Compound & Space group & Method & Result \\
\hline
Zr2ZnH2 & I4/mmm & phonons alone in r2SCAN, at 300 K & electron MFP at 300 K from r²SCAN 4.9 nm \\
OsO2F & Imma & r2SCAN+rVV10, from the optical spectrum & Drude plasma frequency 5.44 eV \\
K$_3$H$_2$ & P$\bar{3}$m1, No. 164 & rev-vdW-DF2 & ρ 1.31 g cm⁻³; energy relative to competing phases 51 meV atom⁻¹; total density of states (TDOS) at E$_F$ 0.17 per eV per atom \\
HfReTc & Imma, No. 74 & linear response in PBEsol & λ$_e$-ph 1.25 \\
Pt4Al5Si3 & P-42m & DFT (PBEsol) & magnetization M 0.00 μ_B/atom \\
vanadium oxydibromide & Immm, No. 71 & r2SCAN+rVV10 & largest atom-resolved magnetic moment 0.80 μB; magnetization 0.00 T; min(E$_{non}$-FM) − E$_{FM}$ -1 meV per magnetic atom \\
MoIrP & P$\bar{6}$2m, No. 189 & the learned potential PET-MAD, at its own relaxed structure and not DFT's & MLIP-relaxed volume 13.89 A^3/atom; ML-potential energy of formation for structures optimised with the same potential -0.528 eV/atom; formation energy with respect to competing phases, with relaxations and energies from the same ML interatomic potential 57 meV atom⁻¹ \\
LaNiAl$_4$Ge$_2$ & R$\bar{3}$m, No. 166 & DFT (r2SCAN) & formation enthalpy -0.57 eV/atom \\